Calculated properties

Q: What does r2SCAN give for Gd3AlCrS7 (P1) (at 300 K)?
A: The a-axis κ_ph within one 100 nm crystallite is 1.1 W/mK, the κ_L ∥ b (within one 100 nm grain) is 0.81 W/mK and the intragrain lattice thermal conductivity along c for a grain size of 100 nm is 0.82 W/mK.

Task: estimate the r2SCAN+U result for ilmenite-type manganese metagermanate (calculated at 300 K).
Answer: a-axis κ_ph within one 100 nm crystallite 7.2 W/mK, κ_L ∥ b (within one 100 nm grain) 7.2 W/mK and intragrain lattice thermal conductivity along c for a grain size of 100 nm 4.9 W/mK

Task: estimate the r2SCAN result for CuYSe2 (C2/m, No. 12) (calculated at 300 K).
Answer: a-axis κ_ph within one 100 nm crystallite 1.3 W/mK, κ_L ∥ b (within one 100 nm grain) 2.5 W/mK and intragrain lattice thermal conductivity along c for a grain size of 100 nm 1.3 W/mK

Task: estimate the r2SCAN result for SnPr2S5 (Pbam, No. 55) (calculated at 300 K).
Answer: a-axis κ_ph within one 100 nm crystallite 1.2 W/mK, κ_L ∥ b (within one 100 nm grain) 1.6 W/mK and intragrain lattice thermal conductivity along c for a grain size of 100 nm 2.7 W/mK

Q: What does r2SCAN give for MgAs2O6 (P63/mcm) (at 600 K)?
A: The a-axis κ_ph within one 100 nm crystallite is 7.2 W/mK, the κ_L ∥ b (within one 100 nm grain) is 7.2 W/mK and the intragrain lattice thermal conductivity along c for a grain size of 100 nm is 4.0 W/mK.

Task: estimate the r2SCAN result for SnZrO4 (C2/c, No. 15) (calculated at 600 K).
Answer: a-axis κ_ph within one 100 nm crystallite 3.5 W/mK, κ_L ∥ b (within one 100 nm grain) 2.3 W/mK and intragrain lattice thermal conductivity along c for a grain size of 100 nm 3.1 W/mK

Q: What does r2SCAN give for Sr2BaO3 (Immm, No. 71) (calculated at 300 K)?
A: The a-axis κ_ph within one 100 nm crystallite is 3.0 W/mK, the κ_L ∥ b (within one 100 nm grain) is 2.2 W/mK and the intragrain lattice thermal conductivity along c for a grain size of 100 nm is 2.0 W/mK.

Q: What does r2SCAN give for Li2SiF6 (lithium fluorosilicate) (P321, No. 150) (calculated at 300 K)?
A: The a-axis κ_ph within one 100 nm crystallite is 2.5 W/mK, the κ_L ∥ b (within one 100 nm grain) is 2.5 W/mK and the intragrain lattice thermal conductivity along c for a grain size of 100 nm is 2.4 W/mK.

Task: estimate the r2SCAN+U result for Cr3FeMn2O8 (R-3m, No. 166) (calculated at 300 K).
Answer: a-axis κ_ph within one 100 nm crystallite 12 W/mK, κ_L ∥ b (within one 100 nm grain) 12 W/mK and intragrain lattice thermal conductivity along c for a grain size of 100 nm 11 W/mK

Task: estimate the r2SCAN result for CaAsP2 (P-1, No. 2) (calculated at 300 K).
Answer: a-axis κ_ph within one 100 nm crystallite 3.4 W/mK, κ_L ∥ b (within one 100 nm grain) 2.0 W/mK and intragrain lattice thermal conductivity along c for a grain size of 100 nm 3.4 W/mK

Task: estimate the r2SCAN result for Mn2CaAs2 (P-3m1, No. 164) (calculated at 600 K).
Answer: a-axis κ_ph within one 100 nm crystallite 2.8 W/mK, κ_L ∥ b (within one 100 nm grain) 2.8 W/mK and intragrain lattice thermal conductivity along c for a grain size of 100 nm 1.9 W/mK

Task: estimate the r2SCAN result for Ru2ZnO6 (P321, No. 150) (calculated at 600 K).
Answer: a-axis κ_ph within one 100 nm crystallite 3.6 W/mK, κ_L ∥ b (within one 100 nm grain) 3.6 W/mK and intragrain lattice thermal conductivity along c for a grain size of 100 nm 4.3 W/mK